AlIn$_{2}$P$_{2}$As (space group Cm, #8), neutral O in an interstitial position, 36-atom cell, chemical potentials of the pure elements
functional: r2SCAN meta-GGA
ΔE$_{f}$: -2.31 eV

Ag2ZnI4 (space group Pmn21), Fe substituting for Zn, 1 in 4
functional: HSE06 hybrid DFT
computed largest spacing between adjacent energy levels near the Fermi level: 3.066 eV
computed energy separation between the highest filled and lowest empty states: 3.066 eV
total magnetization of the cell: 4 μ_B
largest atomic spin magnetic moment: 3.632 μ_B

Zn$_{6}$Au$_{2}$Pd (space group C2/m, #12), (100)-oriented surface, 12.5 Å thick
functional: r2SCAN meta-GGA
average nearest-neighbor distance: 2.621 Å
slab thickness between the outermost nuclei: 11.12 Å
separation of the closest pair of atoms: 2.577 Å

Pt$_{2}$CuTi$_{2}$ (space group Fmm2, #42)
functional: DFT (PBEsol)
V/N: 14.4 Å³/atom